Simulation summary

With rev-vdW-DF2, we obtain for the bond scission of adsorbed CH3C(CH)CH2 that gives CH2C(CH)CH2* and H* on ruthenium (10-15) (remark: this method missed its lab check) an ETS − EIS, with the adsorbed reactant as initial state of 0.07 eV.
With rev-vdW-DF2, we obtain for the surface dissociation step N2(ad) → 2 N(ad) on molybdenum(110) with a pre-existing boron coverage of 23.2 atoms per nm² (slab area 1.12 × 10⁻¹⁴ cm² per cell) (remark: this method missed its lab check on clean surfaces' barriers) an ETS − EIS, with the adsorbed reactant as initial state of 0.18 eV, an ETS − E(separately adsorbed products) of 2.32 eV, a TS energy vs. gas-phase reactant of -0.33 eV and a difference in gas-referenced transition-state energy between the covered and clean surfaces (covered − clean) of 0.66 eV.
With optB88-vdW//rev-vdW-DF2, we obtain for the reaction CH3NC(CH3)(O)NCH3* → Me-amd* + O* on Rh(111) (Me-amd: N,N'-dimethylacetamidinate) (remark: the same calculation in rev-vdW-DF2 missed its lab check) an ETS − EIS, with the adsorbed reactant as initial state of 0.48 eV.